DFT results

[DFT-PBEsol] Zr2W3Al (R-3m): stiffness matrix element C33 = 313.4 GPa, stiffness matrix element C44 = 64.75 GPa, direction-averaged Drude plasma frequency = 4.761 eV, in-plane Drude plasma frequency = 5.042 eV, free-carrier plasma energy in the c direction = 4.142 eV, ⟨ρλ⟩ (orientational average) = 9.571 10⁻¹⁶ Ω m²
[DFT-PBEsol] Ta4Nb3W intermetallic (P4/mmm): stiffness matrix element C33 = 299.0 GPa, stiffness matrix element C44 = 56.05 GPa, Poisson's ratio (Hill) = 0.373, longitudinal acoustic velocity (polycrystalline average) = 4.492 km/s, polycrystalline shear wave velocity = 2.023 km/s, Debye temperature ΘD from the average sound velocity = 262.6 K
[DFT-PBEsol] SrRhZn intermetallic (P4/nmm): stiffness matrix element C33 = 57.25 GPa, stiffness matrix element C44 = 34.42 GPa, direction-averaged Drude plasma frequency = 4.201 eV, in-plane Drude plasma frequency = 4.831 eV, free-carrier plasma energy in the c direction = 2.504 eV, ⟨ρλ⟩ (orientational average) = 15.38 10⁻¹⁶ Ω m²
[DFT-PBEsol] rhodium zinc antimonide (Rh3Zn2Sb) (P-3m1): stiffness matrix element C33 = 306.4 GPa, stiffness matrix element C44 = 38.74 GPa, direction-averaged Drude plasma frequency = 4.484 eV, in-plane Drude plasma frequency = 4.379 eV, free-carrier plasma energy in the c direction = 4.687 eV, ⟨ρλ⟩ (orientational average) = 14.32 10⁻¹⁶ Ω m²
[DFT-PBEsol] tin lead silicide (Sn2PbSi) (P-6m2): stiffness matrix element C33 = 83.92 GPa, stiffness matrix element C44 = 16.45 GPa, Poisson's ratio (Hill) = 0.321, longitudinal acoustic velocity (polycrystalline average) = 3.324 km/s, polycrystalline shear wave velocity = 1.705 km/s, Debye temperature ΘD from the average sound velocity = 179.1 K
[DFT-PBEsol] Hf5Ni3 intermetallic (P4/mmm): stiffness matrix element C33 = 195.7 GPa, stiffness matrix element C44 = 55.80 GPa, Poisson's ratio (Hill) = 0.335, longitudinal acoustic velocity (polycrystalline average) = 4.080 km/s, polycrystalline shear wave velocity = 2.031 km/s, Debye temperature ΘD from the average sound velocity = 264.1 K
[DFT-PBEsol] tantalum nickel phosphide (TaNiP) (P6_3/mmc): stiffness matrix element C33 = 310.1 GPa, stiffness matrix element C44 = 119.8 GPa, direction-averaged Drude plasma frequency = 2.395 eV, in-plane Drude plasma frequency = 2.448 eV, free-carrier plasma energy in the c direction = 2.285 eV, ⟨ρλ⟩ (orientational average) = 24.37 10⁻¹⁶ Ω m²
[DFT-PBEsol] BaGePRh2 (I4mm): stiffness matrix element C33 = 95.14 GPa, stiffness matrix element C44 = 39.41 GPa, direction-averaged Drude plasma frequency = 3.629 eV, in-plane Drude plasma frequency = 3.898 eV, free-carrier plasma energy in the c direction = 3.022 eV, ⟨ρλ⟩ (orientational average) = 18.90 10⁻¹⁶ Ω m²
[DFT-PBEsol] BrMgO6Tl (P312): stiffness matrix element C33 = 170.2 GPa, stiffness matrix element C44 = 26.90 GPa, Poisson's ratio (Hill) = 0.338, longitudinal acoustic velocity (polycrystalline average) = 5.215 km/s, polycrystalline shear wave velocity = 2.582 km/s, Debye temperature ΘD from the average sound velocity = 381.2 K
[DFT-PBEsol] ZrNbGe2Sb2 (P4mm): stiffness matrix element C33 = 246.9 GPa, stiffness matrix element C44 = 91.94 GPa, Poisson's ratio (Hill) = 0.208, longitudinal acoustic velocity (polycrystalline average) = 5.442 km/s, polycrystalline shear wave velocity = 3.303 km/s, Debye temperature ΘD from the average sound velocity = 403.1 K
[DFT-PBEsol] ScTi3Ag4 intermetallic (I4mm): stiffness matrix element C33 = 148.2 GPa, stiffness matrix element C44 = 82.87 GPa, Poisson's ratio (Hill) = 0.309, longitudinal acoustic velocity (polycrystalline average) = 4.975 km/s, polycrystalline shear wave velocity = 2.614 km/s, Debye temperature ΘD from the average sound velocity = 337.9 K
[hybrid DFT (HSE06)] YHfB4 (P6/mmm), 1 + 1 superlattice: stiffness matrix element C33 = 413.8 GPa, stiffness matrix element C44 = 220.2 GPa, Poisson's ratio (Hill) = 0.120, longitudinal acoustic velocity (polycrystalline average) = 7.930 km/s, polycrystalline shear wave velocity = 5.212 km/s, Debye temperature ΘD from the average sound velocity = 767.7 K
[hybrid DFT (HSE06)] TaRu5Al4 intermetallic (P4/mmm): stiffness matrix element C33 = 416.4 GPa, stiffness matrix element C44 = 117.4 GPa, Poisson's ratio (Hill) = 0.266, longitudinal acoustic velocity (polycrystalline average) = 6.505 km/s, polycrystalline shear wave velocity = 3.675 km/s, Debye temperature ΘD from the average sound velocity = 508.4 K
[DFT-PBEsol] scandium copper silicide (Sc2CuSi2) (P4/mbm): stiffness matrix element C33 = 199.2 GPa, stiffness matrix element C44 = 105.3 GPa, Poisson's ratio (Hill) = 0.234, longitudinal acoustic velocity (polycrystalline average) = 6.984 km/s, polycrystalline shear wave velocity = 4.115 km/s, Debye temperature ΘD from the average sound velocity = 537.1 K
[DFT-PBEsol] lithium iron tin oxide (LiFeSn2O6) (R3) (remark: not the ground state): stiffness matrix element C33 = 206.1 GPa, stiffness matrix element C44 = 48.20 GPa, largest on-site spin moment = 3.883 Bohr magnetons, Poisson's ratio (Hill) = 0.305, longitudinal acoustic velocity (polycrystalline average) = 6.073 km/s, polycrystalline shear wave velocity = 3.218 km/s
[DFT-PBEsol] YCuGe (P63mc): stiffness matrix element C33 = 93.67 GPa, stiffness matrix element C44 = 76.12 GPa, Poisson's ratio (Hill) = 0.241, longitudinal acoustic velocity (polycrystalline average) = 5.064 km/s, polycrystalline shear wave velocity = 2.958 km/s, Debye temperature ΘD from the average sound velocity = 370.5 K
[DFT-PBEsol] N2OSnTi4 (P-6m2): stiffness matrix element C33 = 338.8 GPa, stiffness matrix element C44 = 101.6 GPa, Poisson's ratio (Hill) = 0.270, longitudinal acoustic velocity (polycrystalline average) = 7.290 km/s, polycrystalline shear wave velocity = 4.095 km/s, Debye temperature ΘD from the average sound velocity = 596.4 K
[DFT-PBEsol] zinc thallium selenide (ZnTl2Se4) (I-4): stiffness matrix element C33 = 43.48 GPa, stiffness matrix element C44 = 20.62 GPa, Poisson's ratio (Hill) = 0.275, longitudinal acoustic velocity (polycrystalline average) = 2.752 km/s, polycrystalline shear wave velocity = 1.532 km/s, Debye temperature ΘD from the average sound velocity = 168.9 K
[DFT (LDA)] Ga2Se2Te (R-3m): stiffness matrix element C33 = 35.82 GPa, stiffness matrix element C44 = 10.30 GPa, Poisson's ratio (Hill) = 0.309
[hybrid DFT (HSE06)] NbRhAl2 intermetallic (P4/mmm): stiffness matrix element C33 = 245.6 GPa, stiffness matrix element C44 = 131.8 GPa, Poisson's ratio (Hill) = 0.274, longitudinal acoustic velocity (polycrystalline average) = 6.638 km/s, polycrystalline shear wave velocity = 3.705 km/s, Debye temperature ΘD from the average sound velocity = 500.6 K
[PBE0] potassium lutetium oxide (KLuO2) (P6_3/mmc): stiffness matrix element C33 = 165.1 GPa, stiffness matrix element C44 = 32.80 GPa, Poisson's ratio (Hill) = 0.249, longitudinal acoustic velocity (polycrystalline average) = 5.001 km/s, polycrystalline shear wave velocity = 2.891 km/s, Debye temperature ΘD from the average sound velocity = 384.4 K
[DFT-PBEsol] 4H-silicon carbide, at a pressure of 5 GPa: stiffness matrix element C33 = 575.7 GPa, stiffness matrix element C44 = 159.3 GPa, Poisson's ratio (Hill) = 0.189, longitudinal acoustic velocity (polycrystalline average) = 12.26 km/s, polycrystalline shear wave velocity = 7.590 km/s, Debye temperature ΘD from the average sound velocity = 1152 K; vs experiment: SiC (4H, P63mc) at ambient pressure: C33 = 553 GPa (300 K), Poisson's ratio = 0.14 (single crystal, 298 K), longitudinal speed of sound = 13.5 km/s, Debye temperature = 1300 K (300 K); SiC (hexagonal (4H, 6H), P63mc) at ambient pressure: C44 = 169 GPa (single crystal, one value given for both 4H and 6H); SiC (phase not stated) at ambient pressure: transverse speed of sound = 7750 m/s (ceramic, ultrasonic pulse-echo)
[DFT-PBEsol] Sc2HfN3 (P-3m1): stiffness matrix element C33 = 457.7 GPa, stiffness matrix element C44 = 182.6 GPa, direction-averaged Drude plasma frequency = 5.383 eV, in-plane Drude plasma frequency = 5.741 eV, free-carrier plasma energy in the c direction = 4.586 eV, ⟨ρλ⟩ (orientational average) = 14.55 10⁻¹⁶ Ω m²
[DFT-PBEsol] Ni2Sn intermetallic (P4/nmm): stiffness matrix element C33 = 267.0 GPa, stiffness matrix element C44 = 49.34 GPa, direction-averaged Drude plasma frequency = 4.774 eV, in-plane Drude plasma frequency = 4.647 eV, free-carrier plasma energy in the c direction = 5.018 eV, ⟨ρλ⟩ (orientational average) = 11.82 10⁻¹⁶ Ω m²